[PBEsol ΔSCF on r2SCAN+rVV10 geometries] chlorinated rutile TiO2(110), with 2.6 terminal Cl and 2.6 bridging Cl per nm², surface Ti atom (bonded to 5 O and Cl; 2.5 Å below the surface's top heavy atom; one of 7 alike) (remark: its lab check passed, but had no case like this; the substrate's Ti line converged slowly; less sure for a transition metal in a compound): Ti 2p3/2 binding energy shift relative to the substrate peak = -0.13 eV
[r2SCAN ΔSCF on r2SCAN+rVV10 geometries] bare TiN(100) surface, surface Ti atom (bonded to 5 N, and to N of the adsorbate; level with the adsorbate-free surface's top heavy atom; one of 3 alike) beside intact adsorbed Ta(NMe2)5, adsorption density 0.86 nm⁻² (remark: its lab check passed, but had no case like this): Ti 2p3/2 binding energy shift relative to the substrate peak = 0.19 eV, initial-state contribution to the Ti 2p3/2 core-level shift relative to the substrate peak = 0.24 eV, ΔBE_final(Ti 2p3/2) vs. substrate peak = -0.05 eV
[RPBE ΔSCF on r2SCAN+rVV10 geometries] clean C54-TiSi2(001) slab, surface Ti atom (bonded to 8 Si, and to N of the adsorbate; 0.1 Å above the adsorbate-free surface's top heavy atom) beside intact adsorbed SiMe2(NMe2)2, adsorption density 0.64 nm⁻² (remark: its lab check passed, but had no case like this; the thin slab distorts; the surface is metastable, as it has a lower form): Ti 2p3/2 binding energy shift relative to the substrate peak = 0.69 eV